Task: estimate the DFT-HSE06 result for C2CoNaO6 (P-3).
Answer: calculated band gap 4.14 eV